With DFT (PBEsol), we obtain for In2PdF6 [Fm-3m, cubic] a Poisson's ratio from the Hill-averaged bulk and shear moduli of 0.392, a polycrystalline longitudinal sound velocity of 2.396 km/s, a polycrystalline shear wave velocity of 1.010 km/s and a θ_D from the mean sound velocity of 132.1 K.

With HSE06 hybrid DFT, we obtain for InCo2Sc [Fm-3m, cubic] a Poisson's ratio from the Hill-averaged bulk and shear moduli of 0.213, a polycrystalline longitudinal sound velocity of 6.033 km/s, a polycrystalline shear wave velocity of 3.643 km/s and a θ_D from the mean sound velocity of 491.7 K.

With DFT (PBEsol), we obtain for BiSO [I4/mmm, tetragonal] (remark: doubtful) a Poisson's ratio from the Hill-averaged bulk and shear moduli of 0.396.

With DFT (PBEsol), we obtain for NiCoPd2 [C2/m, monoclinic] a Poisson's ratio from the Hill-averaged bulk and shear moduli of 0.307, a polycrystalline longitudinal sound velocity of 5.597 km/s, a polycrystalline shear wave velocity of 2.955 km/s and a θ_D from the mean sound velocity of 421.1 K.